According to PBEsol, Y,W-codoped polar orthorhombic ZrO2 (Pca2₁) with 12.5% Y and 6.25% W on the cation sites (zero stress, single Zr26Y4W2O64 SQS, homogeneous polarization switching via the tetragonal phase) (remark: the same calculation in r2SCAN+rVV10 missed its lab check; the tetragonal structure is distorted; real films switch at far lower fields) has a homogeneous-switching coercive field from the path's steepest slope, forward of 9.0 MV/cm and an E_c,int from the path's maximum slope, backward direction of 9.3 MV/cm.
According to PBEsol, Al-doped polar orthorhombic ZrO2 (Pca2₁) with Al on 6.25% of cation sites, compensating vacancies on 1.56% of O sites, and the dopants filling adjacent cation planes normal to b in turn (σ = 0, Zr30Al2O63 cell, uniform +P → tetragonal → −P switching) (remark: the same calculation in r2SCAN+rVV10 missed its lab check; real films switch at far lower fields) has a homogeneous-switching coercive field from the path's steepest slope, forward of 5.5 MV/cm and an E_c,int from the path's maximum slope, backward direction of 7.7 MV/cm.
At the LDA level, polar orthorhombic (Pca21) Hf0.5Zr0.5O2 with Er on 6.25% of the cation sites and compensating vacancies on 1.56% of the O sites ((111) film at +2% biaxial strain, one quasi-random Hf15Zr15Er2O63 cell, uniform polarization reversal through the tetragonal structure) (remark: the same calculation in r2SCAN+rVV10 missed its lab check; real films switch at far lower fields) shows a homogeneous-switching coercive field from the path's steepest slope, forward of 6.9 MV/cm and an E_c,int from the path's maximum slope, backward direction of 7.2 MV/cm.
According to PBEsol, polar o-ZrO2 with 6.25% of the cations replaced by Mg and 3.12% of the O sites left vacant as compensation ((001) film, +2% biaxial strain, Zr30Mg2O62 SQS cell, homogeneous polarization switching via Pbcm with O crossing the cation planes) (remark: the same calculation in r2SCAN+rVV10 missed its lab check; includes an atom's hop to another site; real films switch at far lower fields) has a homogeneous-switching coercive field from the path's steepest slope, forward of 15.4 MV/cm and an E_c,int from the path's maximum slope, backward direction of 15.8 MV/cm.